Simulation summary

At the r²SCAN+rVV10//rev-vdW-DF2 level, H loss from cyclic CH2CH2CH2CHCH* to cyclic CH2CH2CHCHCH* and adsorbed H on Al-terminated Al3Ta(110) (remark: the same calculation in rev-vdW-DF2 missed its lab check) shows a transition-state energy relative to the adsorbed reactant of 1.13 eV and an E_a,app (from the gas-phase reactant) of 0.59 eV.
At the r²SCAN+rVV10//rev-vdW-DF2 level, RhH* -> Rh* + H* on RhAl(110) terminated by both Al and Rh (remark: the same calculation in rev-vdW-DF2 missed its lab check) shows a transition-state energy relative to the adsorbed reactant of 0.11 eV.
At the r²SCAN+rVV10//rev-vdW-DF2 level, the dissociation step *CH2C(O)CHC(C)O → *CC(O)CHCO + *CH2 on the (0001) facet of Co (remark: the same calculation in rev-vdW-DF2 missed its lab check; its magnetic state may differ from rev-vdW-DF2's) shows a transition-state energy relative to the adsorbed reactant of 1.36 eV.
According to optB88-vdW//rev-vdW-DF2, the reaction Ru(C2H5)(CO)* → Ru(CO)* + C2H5* on Ru(10-11) (remark: the same calculation in rev-vdW-DF2 missed its lab check) has a transition-state energy relative to the adsorbed reactant of 0.19 eV.
At the RPBE//rev-vdW-DF2 level, the reaction Ti(N(CH3)2)2Cl2* → Ti(CH3NCH2)(N(CH3)2)Cl2* + H* on Al-terminated γ-TiAl(110) shows a transition-state energy relative to the adsorbed reactant of 1.48 eV and an E_a,app (from the gas-phase reactant) of 1.05 eV.
At the optB88-vdW//rev-vdW-DF2 level, the dissociation step *SiH3SiH2 → *SiH3 + *SiH2 on the (110) facet of Mo (remark: the same calculation in rev-vdW-DF2 missed its lab check; the saddle is mainly another motion than the bond's breaking; further bonds break past the saddle) shows a transition-state energy relative to the adsorbed reactant of 0.30 eV.
According to r²SCAN+rVV10//rev-vdW-DF2, the reaction CH3C(CH2)C(CH3)CH3* → dmbd* + H* on Ru/Si-terminated CsCl-type RuSi(110) (dmbd: 2,3-dimethylbutadiene) (remark: the same calculation in rev-vdW-DF2 missed its lab check) has a transition-state energy relative to the adsorbed reactant of 0.73 eV.
According to optB88-vdW//rev-vdW-DF2, the loss of chlorine from Al(CH3CH(CH2)CH3)2Cl* to form Al(CH3CH(CH2)CH3)2* and Cl* on aluminum-terminated Al3Ti(110) (remark: the same calculation in rev-vdW-DF2 missed its lab check) has a transition-state energy relative to the adsorbed reactant of 0.35 eV and an E_a,app (from the gas-phase reactant) of -1.14 eV.
According to optB88-vdW//rev-vdW-DF2, the reaction H2* → 2 H* on Si-terminated CoSi2(111) precovered with 2.0 Co(Cp) per nm² (1.49 nm² cell) (remark: the same calculation in rev-vdW-DF2 missed its lab check on clean surfaces' barriers) has a transition-state energy relative to the adsorbed reactant of 1.08 eV, an E_a of the reverse step, with the products adsorbed apart as the reference of 1.32 eV and an E_a,app (from the gas-phase reactant) of 0.95 eV.
At the optB88-vdW//rev-vdW-DF2 level, the surface reaction CH3CH(a) → CH2CH(a) + H(a) on the Si termination of hexagonal MoSi2(10-11) (remark: the same calculation in rev-vdW-DF2 missed its lab check) shows a transition-state energy relative to the adsorbed reactant of 0.91 eV.
According to rev-vdW-DF2, SiCl3CH3(ads) → CH3(ads) + SiCl3(ads) on TaSi2(10-12) with Si termination (remark: this method missed its lab check) has a transition-state energy relative to the adsorbed reactant of 1.60 eV and an E_a,app (from the gas-phase reactant) of 1.16 eV.
According to optB88-vdW//rev-vdW-DF2, the step Al(acac)I2_ad → Al(acac)I_ad + I_ad on the Al/Ni-terminated NiAl(110) slab (acac: acetylacetonate) (remark: the same calculation in rev-vdW-DF2 missed its lab check) has a transition-state energy relative to the adsorbed reactant of 0.22 eV and an E_a,app (from the gas-phase reactant) of -0.87 eV.
According to RPBE//rev-vdW-DF2, the reaction SiCl* → Cl* + Si* on Si/Ti-terminated C54-TiSi2(131) (axes a < b < c) (remark: the saddle is mainly another motion than the bond's breaking) has a transition-state energy relative to the adsorbed reactant of 0.02 eV.
According to r²SCAN+rVV10//rev-vdW-DF2, the reaction Cu(hfac)2* → Cu(CF3C(O)CC(CF3)O)(hfac)* + H* on Al-terminated θ-CuAl2(001) precovered with 3.8 C2H5 per nm² (1.83 nm² cell, hfac: hexafluoroacetylacetonate) (remark: the same calculation in rev-vdW-DF2 missed its lab check on clean surfaces' barriers; the surface itself rearranges; the barrier may be too high, as the path starts above the reactants' lowest state; the layer rearranges into a higher form than its reference, and a lower one may exist) has a transition-state energy relative to the adsorbed reactant of 2.09 eV.
At the RPBE//rev-vdW-DF2 level, the surface reaction CH3C(CH)(CH2)NH2(ads) → CH3C(C)(CH2)NH2(ads) + H(ads) on the Mo/N-terminated (001) plane of β-Mo2N shows a transition-state energy relative to the adsorbed reactant of 0.33 eV.
At the optB88-vdW//rev-vdW-DF2 level, the bond-breaking step that turns adsorbed CH3N into adsorbed CH3 plus nitrogen adatom on Al/Sc-terminated Al3Sc(111) (remark: the same calculation in rev-vdW-DF2 missed its lab check) shows a transition-state energy relative to the adsorbed reactant of 1.83 eV.
At the RPBE//rev-vdW-DF2 level, the reaction Si(CH3)(N(C(CH3)(NCH(CH3)2))(CH(CH3)2))* → iPr-amd* + SiCH3* on Cu(111) (iPr-amd: N,N'-diisopropylacetamidinate) shows a transition-state energy relative to the adsorbed reactant of 0.73 eV.
According to RPBE//rev-vdW-DF2, the reaction CH2NC(CH3)NCH* → CHNC(CH3)NCH* + H* on Al/Co-terminated CoAl(110) has a transition-state energy relative to the adsorbed reactant of 0.36 eV.
According to rev-vdW-DF2, cyclo[CCCH2CCCHCHCH]* ⟶ CH2CCCHCHCHCC* on IrAl(110) with mixed Al/Ir termination (remark: this method missed its lab check; the barrier may be too low, as DFT didn't follow the whole path) has a transition-state energy relative to the adsorbed reactant of 1.10 eV.
At the RPBE//rev-vdW-DF2 level, cyclo[C(CH2CH3)(SiI2)CHCHCHCH](ad) → C2H5C5H4(ad) + SiI2(ad) on NiSi2(111) (Si-terminated) (remark: a reactant or product has no intact minimum) shows a transition-state energy relative to the adsorbed reactant of 0.62 eV.
According to RPBE//rev-vdW-DF2, the bond-breaking step that turns adsorbed CH2NH2 into adsorbed CH2NH plus hydrogen adatom on N/Ti-terminated TiN(100) has a transition-state energy relative to the adsorbed reactant of 1.34 eV.
According to rev-vdW-DF2, the surface reaction CH2NCH* → CH2NC* + H* on the Ni-terminated δ-Ni2Si(100) surface (axes b < a < c) (remark: this method missed its lab check) has a transition-state energy relative to the adsorbed reactant of 0.91 eV.
According to rev-vdW-DF2, the reaction CH3CH* → CH2CH* + H* on Al-terminated RuAl(100) (remark: this method missed its lab check) has a transition-state energy relative to the adsorbed reactant of 0.88 eV.
At the rev-vdW-DF2 level, CH2CH2OH(ads) → CH2CHOH(ads) + H(ads) on the Pt(111) surface (remark: this method missed its lab check) shows a transition-state energy relative to the adsorbed reactant of 0.46 eV.
At the RPBE//rev-vdW-DF2 level, SiH3OH* → SiH2OH* + H* on the Si-terminated Mo5Si3(110) surface (remark: only an estimate, as no saddle converged) shows a transition-state energy relative to the adsorbed reactant of 0.34 eV and an E_a,app (from the gas-phase reactant) of -0.34 eV.
According to RPBE//rev-vdW-DF2, the surface reaction Pt(PF3)3(a) → Pt(PF3)2(a) + PF3(a) over Si-terminated PtSi(011) (axes b < a < c) has a transition-state energy relative to the adsorbed reactant of 0.34 eV.
According to rev-vdW-DF2, the dissociation step *CHCHCCCHCHC → *CCHCHC + *CHCHC on the (211) facet of Ir (remark: this method missed its lab check) has a transition-state energy relative to the adsorbed reactant of 1.21 eV.
According to optB88-vdW//rev-vdW-DF2, the reaction CH3CH2CH3* → CH3CHCH3* + H* on Ni/Si-terminated NiSi(111) (remark: the same calculation in rev-vdW-DF2 missed its lab check) has a transition-state energy relative to the adsorbed reactant of 1.23 eV and an E_a,app (from the gas-phase reactant) of 0.82 eV.
At the optB88-vdW//rev-vdW-DF2 level, the reaction Ta(N(CH3)2)2(NH2)* → Ta(HN(CH3)2)(N(CH3)2)(NH)* on N-terminated ε-TaN(10-11) (remark: the same calculation in rev-vdW-DF2 missed its lab check) shows a transition-state energy relative to the adsorbed reactant of 1.17 eV.
At the optB88-vdW//rev-vdW-DF2 level, the reaction PH2* → PH* + H* on Co/Si-terminated CoSi(100) (remark: the same calculation in rev-vdW-DF2 missed its lab check) shows a transition-state energy relative to the adsorbed reactant of 0.34 eV.
At the r²SCAN+rVV10//rev-vdW-DF2 level, N(CH3)2(a) → CH3NCH2(a) + H(a) on the Si-terminated (112) face of the tetragonal polymorph of WSi2 (remark: the same calculation in rev-vdW-DF2 missed its lab check) shows a transition-state energy relative to the adsorbed reactant of 1.20 eV.